First-principles data

| crystal | space group | case | theory | remark | result |
|---|---|---|---|---|---|
| gamma-calcium sulfate | P6$_{4}$22 | substitutional selenium impurity at the sulfur site, 1 in 6 | r²SCAN | - | energy of substitution 3.61 eV |
| YbAl$_{2}$Si$_{2}$ | P-3m1 | (11-20) face, 4.1 Å film | HSE06 | - | electron affinity χ 3.72 eV |
| K$_{3}$Ag$_{3}$Sb$_{2}$ | R-3m | - | r²SCAN | - | elastic tensor component C$_{44}$ 12.64 GPa; ν$_{VRH}$ 0.288; polycrystalline P-wave velocity 2.811 km s⁻¹; transverse elastic wave velocity in the polycrystal 1.535 km s⁻¹; elastic Debye temperature θ$_{D}$ 162.0 K |
| Cd$_{2}$HgZnS$_{4}$ | I-42m | - | PBEsol | - | density ρ 5.486 g/cm³; average nearest-neighbor distance ⟨d$_{NN}$⟩ 2.405 Å; lattice parameter a 5.730 Å; unit-cell parameter c 11.41 Å; Cd–neighbour distance averaged over the 4 closest atoms 2.520 Å |
| Cd$_{2}$ZnS$_{3}$ | Cm | - | vdW-DF-cx | - | calculated largest gap near E$_{F}$ 1.390 eV; calculated energy separation between the highest filled and lowest empty states 1.390 eV |
| WRh | Pmma | (100) surface, 11.0 Å film | PBEsol | - | WF 4.99 eV |
| TaNi$_{2}$P$_{2}$ | P-3m1 | (10-11) face, 13.8 Å film | optB86b-vdW | doubtful: it includes the strain energy of another functional's geometry | surface energy 1.32 J m⁻² |
| EuFe$_{4}$P$_{12}$ | Im-3 | substitutional cobalt impurity at the iron site, 1 in 8 | OFR2 | - | DOS near E$_{F}$ (about ±0.4 eV) 0.488 states/eV per atom; spin polarisation in the vicinity of the Fermi level 47.31 %; net spin magnetization integrated over the cell 11.66 μ_B; max. atomic spin moment m$_{s}$ 6.176 μ_B |
| Mn$_{6}$Co$_{6}$WGe$_{5}$ | Cm | close pair | AM05 | doubtful: it includes the strain energy of another functional's geometry | pair association energy (negative favors association) -0.594 eV |
| TaPd$_{5}$Al | P4/mmm | - | r²SCAN | - | lattice parameter a 3.985 Å; unit-cell parameter c 6.866 Å |
| Sc2Mn3Ge | P63/mmc | (10-10) surface, 4.2 Å film | HSE06 | - | net spin moment 1.64 μ_B/atom |
| Ga$_{2}$Al$_{5}$N$_{7}$ | C2/m | - | HSE06 | - | lattice parameter a 9.135 Å; lattice parameter b 4.083 Å; unit-cell parameter c 6.464 Å; density ρ 5.183 g/cm³; average nearest-neighbor distance ⟨d$_{NN}$⟩ 2.019 Å; interaxial angle β in the conventional cell 98.10 degrees |
| ScRhAu$_{2}$ | I4/mmm | - | r²SCAN | - | lattice parameter a 3.919 Å; unit-cell parameter c 8.665 Å; density ρ 13.52 g/cm³; average nearest-neighbor distance ⟨d$_{NN}$⟩ 2.771 Å; smallest interatomic separation 2.771 Å |
| zinc-blende GaAs | F-43m | Ir substituting for Ga, 1 in 16 | DD-RSH-CAM | doubtful | calculated energy separation between the highest filled and lowest empty states 0.000 eV |
| Zr3TiN | R-3m | Hf substituting for Ti, 1 in 7 | PBEsol | - | energy of substitution -0.08 eV |
| MoAl | P4/nmm | - | WC | - | DOS near E$_{F}$ (about ±0.2 eV) 0.476 states/eV per atom; mean Fermi velocity ⟨v$_{F}$⟩ 4.277 10⁵ m/s |